PBEsol gives Zr₃HfO₈ in Pm3̄m a density of 7.471 g/cm³, a mean distance to the nearest neighbour of 2.186 Å, a lattice constant a of 5.052 Å and a mean distance from the Hf site to its 8 nearest neighbours of 2.185 Å.
PBEsol gives Sr₂GeReO₆ in P3̄m1 (remark: not the ground state) a density of 6.519 g/cm³, a mean distance to the nearest neighbour of 2.085 Å, a lattice constant a of 5.481 Å, a lattice constant c of 5.190 Å and a mean distance from the Re site to its 6 nearest neighbours of 2.033 Å.
In the lab, unstrained Na2Se (Fm-3m) shows a density of 2.625 g/cm³ (283 K). PBE gives antifluorite Na₂Se (+2% uniaxial strain along [001]) a density of 2.570 g/cm³, a mean distance to the nearest neighbour of 2.971 Å, a shortest distance from Se to its first shell of neighbours of 2.971 Å, a longest distance from Se to its first shell of neighbours of 2.971 Å and a mean transverse strain of -0.476 %.
PBE+D3(BJ) predicts that Zn₂PBr in R3m has a density of 4.301 g/cm³, a mean distance to the nearest neighbour of 2.360 Å, a lattice constant a of 3.983 Å, a lattice constant c of 20.37 Å and a mean distance from the P site to its 4 nearest neighbours of 2.290 Å.
PBEsol gives Sn₂Na in I4/mmm a density of 5.351 g/cm³, a mean distance to the nearest neighbour of 3.171 Å, a lattice constant a of 3.919 Å, a lattice constant c of 10.53 Å and a mean distance from the Sn site to its 12 nearest neighbours of 3.413 Å.
PBEsol predicts that RuW in R3̄m has a density of 16.20 g/cm³, a mean distance to the nearest neighbour of 2.736 Å, a lattice constant a of 2.752 Å, a lattice constant c of 13.36 Å and a mean distance from the Ru site to its 12 nearest neighbours of 2.744 Å.
PBE predicts that Sn₆Fe₃Mo₃Zr in Cmm2 has a density of 8.682 g/cm³, a mean distance to the nearest neighbour of 2.778 Å, a lattice constant a of 5.446 Å, a lattice constant b of 9.614 Å, a lattice constant c of 9.198 Å and a mean distance from the Sn site to its first shell of neighbours of 2.842 Å.
PBE predicts that SnSiO₄ in I4̄ has a density of 3.151 g/cm³, a mean distance to the nearest neighbour of 1.694 Å, a lattice constant a of 5.324 Å, a lattice constant c of 7.840 Å and a mean distance from the Sn site to its 4 nearest neighbours of 1.957 Å.
r2SCAN predicts that AgZr₂C in P6₃/mmc has a density of 7.213 g/cm³, a mean distance to the nearest neighbour of 2.490 Å, a lattice constant a of 3.296 Å, a lattice constant c of 14.80 Å and a mean distance from the Ag site to its 12 nearest neighbours of 3.186 Å.
PBE gives GaAuSTe in R3m a density of 6.561 g/cm³, a mean distance to the nearest neighbour of 2.445 Å and a lattice constant a of 4.256 Å.
Experiment gives SnBaO3 (Pm-3m) a density of 7.232 g/cm³ (perovskite type, X-ray cell volume) and a = 4.117 Å (cubic). PBEsol predicts that cubic SnBaO₃ has a density of 7.201 g/cm³, a mean distance to the nearest neighbour of 2.232 Å, a lattice constant a of 4.123 Å and a mean distance from the Sn site to its 6 nearest neighbours of 2.062 Å.
PBEsol gives ZrGeSi₂O₈ in Cmm2 a density of 5.104 g/cm³, a mean distance to the nearest neighbour of 1.822 Å, a lattice constant a of 6.122 Å, a lattice constant b of 6.350 Å, a lattice constant c of 5.825 Å and a mean distance from the Zr site to its 6 nearest neighbours of 2.046 Å.
In the lab, CoPt (phase not stated) shows a density of 15.7 g/cm³ (X-ray density). PBE predicts that L11 CoPt in R3̄m has a density of 15.49 g/cm³, a mean distance to the nearest neighbour of 2.657 Å, a lattice constant a of 2.704 Å, a lattice constant c of 12.90 Å and a mean distance from the Co site to its 12 nearest neighbours of 2.681 Å.
PBEsol predicts that CdMn₅S in P4/mmm has a density of 7.599 g/cm³, a mean distance to the nearest neighbour of 2.390 Å, a lattice constant a of 3.752 Å, a lattice constant c of 6.508 Å and a mean distance from the S site to its 8 nearest neighbours of 2.285 Å.
r2SCAN gives Mo₃Ge₂Si₄ in Fmm2 a density of 7.224 g/cm³, a mean distance to the nearest neighbour of 2.596 Å, a lattice constant a of 4.588 Å, a lattice constant b of 13.76 Å, a lattice constant c of 7.943 Å and a mean distance from the Mo site to its 10 nearest neighbours of 2.644 Å.
PBEsol gives Hg₂STe in R3̄m (at 3 GPa) a density of 10.21 g/cm³, a mean distance to the nearest neighbour of 2.789 Å and a shortest distance from Hg to another atom of 2.738 Å.
PBEsol gives Ta₂SnBa₃O₉ in P3̄m1 a density of 7.490 g/cm³, a mean distance to the nearest neighbour of 2.183 Å, a lattice constant a of 5.899 Å, a lattice constant c of 7.625 Å and a mean distance from the Sn site to its 6 nearest neighbours of 2.368 Å.
PBEsol gives InGaS2 in P4/mmm a density of 5.228 g/cm³, a mean distance to the nearest neighbour of 2.695 Å, a lattice constant a of 3.828 Å, a lattice constant c of 5.389 Å and a mean distance from the S site to its 6 nearest neighbours of 2.703 Å.
r2SCAN+rVV10 gives InBN₂ in Aem2 a density of 5.687 g/cm³, a mean distance to the nearest neighbour of 1.609 Å, a lattice constant a of 6.378 Å, a lattice constant b of 5.755 Å, a lattice constant c of 4.888 Å and a mean distance from the In site to its 3 nearest neighbours of 2.086 Å.
PBE gives Nb2TaMoP4 in P-6m2 a density of 7.806 g/cm³, a mean distance to the nearest neighbour of 2.513 Å, a lattice constant a of 3.302 Å, a lattice constant c of 26.43 Å and a mean distance from the Nb site to its 6 nearest neighbours of 2.538 Å.
PBEsol gives TaScSn₂O₆ in Fm3̄m a density of 7.046 g/cm³, a mean distance to the nearest neighbour of 2.161 Å, a lattice constant a of 8.079 Å and a mean distance from the Sc site to its 6 nearest neighbours of 2.063 Å.
PBE predicts that BaSrHfTiO6 in F-43m (+1.2% biaxial strain in the (110) plane) has a density of 6.599 g/cm³, a mean distance to the nearest neighbour of 2.173 Å, a shortest distance from O to its first shell of neighbours of 1.970 Å, a longest distance from O to its first shell of neighbours of 2.151 Å and a strain normal to the (110) plane of -0.815 %.
LDA gives VRuO₄ in Cmmm a density of 6.178 g/cm³, a mean distance to the nearest neighbour of 1.887 Å, a lattice constant a of 6.469 Å, a lattice constant b of 6.569 Å, a lattice constant c of 2.733 Å and a mean distance from the V site to its 6 nearest neighbours of 1.879 Å.
PBEsol predicts that Sc₃SbSe₃Te₃ in Cm has a density of 5.402 g/cm³, a mean distance to the nearest neighbour of 2.727 Å, a lattice constant a of 19.84 Å, a lattice constant b of 3.960 Å, a lattice constant c of 6.915 Å and a β of the conventional cell of 97.44 °.
PBE gives BiTlOSe in P4/mmm a density of 8.711 g/cm³, a mean distance to the nearest neighbour of 2.746 Å, a lattice constant a of 4.200 Å, a lattice constant c of 5.492 Å and a mean distance from the O site to its 6 nearest neighbours of 2.895 Å.
LDA predicts that YSiGeNbS₈ in I4̄m2 has a density of 3.557 g/cm³, a mean distance to the nearest neighbour of 2.239 Å, a lattice constant a of 8.250 Å, a lattice constant c of 7.395 Å and a mean distance from the S site to its first shell of neighbours of 2.163 Å.
Experiment gives Sn3N4 (γ, spinel, Fd-3m) a density of 7.42 g/cm³. r2SCAN predicts that beta-Sn₃N₄ in P6₃/m has a density of 5.859 g/cm³, a mean distance to the nearest neighbour of 2.032 Å, a lattice constant a of 8.857 Å, a lattice constant c of 3.439 Å and a shortest distance from Sn to another atom of 2.028 Å.
LDA gives Sn2GeSiO8 in I-4 a density of 6.591 g/cm³, a mean distance to the nearest neighbour of 1.781 Å, a lattice constant a of 4.721 Å, a lattice constant c of 10.54 Å and a mean distance from the Sn site to its 8 nearest neighbours of 2.170 Å.
PBEsol predicts that WGe in P2₁3 has a density of 14.01 g/cm³, a mean distance to the nearest neighbour of 2.489 Å, a lattice constant a of 4.955 Å and a mean distance from the W site to its 13 nearest neighbours of 2.835 Å.